{"compound": "lone Sb adatom on a suspended 1H-MoS2 sheet, one layer thick, with a 21.8° tilt boundary of pentagons and heptagons with S-S bonds", "method": "rev-vdW-DF2 on r2SCAN+rVV10 geometries", "remark": "not checked against measurements", "permeation barrier across the sheet, referenced to the landing site [eV]": 1.11}
{"compound": "free-standing SnO2 in the rutile structure (P42/mnm, (101) slab, thickness = 6 cation layers)", "system": "both in-plane lattice parameters strained by +2%, bare faces", "method": "one-shot HSE06 on r2SCAN+rVV10 orbitals and geometries", "remark": "not checked against measurements; a one-shot gap may be too wide; the k-mesh can miss a band edge", "Eea averaged over the two sides [eV]": 6.18, "computed E_gap (counting any surface states) [eV]": 2.11}
{"compound": "amorphous In-Zn oxide (In:Zn = 1:5)", "system": "60 Zn atoms, defect-free, quenched sample 1", "method": "LAK on r2SCAN geometries", "remark": "such values missed their lab check; a learned potential made the glass", "⁶⁷Zn C_Q magnitude averaged over all sites [MHz]": 20.6, "site-averaged magnitude of the ⁶⁷Zn NMR quadrupolar coupling C_Q (53 sites with 4 O in the first coordination shell) [MHz]": 21.0, "site-averaged magnitude of the ⁶⁷Zn NMR quadrupolar coupling C_Q (7 sites with 5 O in the first coordination shell) [MHz]": 17.8}
{"compound": "outward diffusion of H at the ferromagnetic Co(0001) surface", "system": "2.1 H atoms/nm², from its most stable site 2.15 to 4.3 Å deep to that up to 2.15 Å deep, no tunneling", "method": "r2SCAN+rVV10 + harmonic transition-state theory on rescaled rev-vdW-DF2 geometries and vibrations", "common logarithm of the first-order rate constant (s⁻¹) at 200 °C": 4.6, "common logarithm of the first-order rate constant (s⁻¹) at 300 °C": 6.1, "common logarithm of the first-order rate constant (s⁻¹) at 400 °C": 7.1}
{"compound": "α-PbO2-type TiO2 with 1 V for Ti and 1 N for O in 8 formula units", "system": "lowest arrangement found, stress-free", "method": "DFT (PBEsol)", "remark": "the same calculation in r2SCAN+rVV10 missed its lab check; these methods wrongly put other TiO2 phases below rutile; the α-PbO2-type cell's phonons weren't tested", "energy difference ΔE relative to the rutile structure [meV per formula unit]": -10.7}
{"compound": "near-interface O vacancy in Si4O5N2/Si(001)", "system": "4.7 Å into the amorphous Si4O5N2 from interface 1, site bonded to 2 Si, EF at the VBM of Si, vs. O2 molecules", "method": "HSE06 hybrid DFT", "remark": "one site in one model; not checked against measurements", "formation energy of the defect with charge q = 0 [eV]": 6.29}
{"compound": "CrGa4", "space_group": "Im-3m", "system": "r²SCAN geometry", "method": "HSE06 hybrid DFT", "remark": "its Fermi surface is small, so slight doping could change this greatly", "ballistic-limit conductance per cross-sectional area, current crossing the (001) plane [×10¹⁵ S/m²]": 0.0452, "ballistic-limit conductance per cross-sectional area, current crossing the (110) plane [×10¹⁵ S/m²]": 0.0454, "ballistic-limit conductance per cross-sectional area, current crossing the (111) plane [×10¹⁵ S/m²]": 0.0467}
{"compound": "surface reaction CH2_ads → CH_ads + H_ads on single-crystal Ni(111)", "method": "r2SCAN+rVV10//rev-vdW-DF2", "remark": "the same calculation in rev-vdW-DF2 missed its lab check", "ETS − EIS, with the adsorbed reactant as initial state [eV]": 0.35}